DFT results

Crystal & Space group & Method & Result \\
\hline
orthorhombic perovskite SrTcO$_3$ & Pnma & DFT-PBEsol & formation enthalpy -2.20 eV atom⁻¹ \\
YCrNbO$_7$ & P2/c & r2SCAN+rVV10 & formation enthalpy -2.73 eV atom⁻¹ \\
Mo$_3$Mn$_2$C & R3 & DFT-PBEsol & magnetic moment 0.08 μB per atom \\
Ti3O2 & C2/m & r2SCAN+U & largest atomic magnetic moment 0.97 Bohr magnetons; net magnetization 0.00 T \\
CaCuCoF$_7$ & Imma & DFT-HSE06 & HSE06-calculated average altermagnetic (AM) splitting of opposite-spin bands 0.306 eV \\
V6C5 & P3112 & DFT-r2SCAN & bulk modulus 251 GPa \\
NbWS$_4$ & Pm & r2SCAN+rVV10 & bulk modulus 57 GPa \\
Re2RuP3 & Pnma & r2SCAN+rVV10 & density 11.60 g/cm^3; atomization energy per atom 5.99 eV atom⁻¹; density of states at the Fermi level 0.469 per eV per atom \\